First-principles data

* Ti5O2 (C2/c), (001) surface: DFT (r2SCAN) electron work function 3.04 eV
* strontium cobalt ruthenium oxide SrCoRuO₅ (P2₁/c, no. 14): hybrid DFT (HSE06) atomic volume 12.4 Å3/atom
* Fe₈Pt intermetallic (I4/mmm, no. 139), (1 0 1)-oriented surface: DFT (r2SCAN) surface energy γ 2.33 J/m²
* Sr₃MgSb₂O₉ (P3̄m1, no. 164): DFT (r2SCAN) compression modulus 145 GPa